DFT results

| Crystal | Symmetry | Case | Theory | Result |
|---|---|---|---|---|
| Pb5Ge2Sn3 | Imm2 | +1% biaxial strain in the (010) plane | r²SCAN | N(E) within ~0.2 eV of EF 0.202 states/eV per atom; strain energy 1.268 meV per atom; average in-plane normal stress (+ tensile, − compressive) 0.644 GPa |
| ordered W₃Te₀.₅S₁.₅ | Amm2, orthorhombic | - | GFN1-xTB (tight binding) | volume per atom 16.6 Å^3/atom |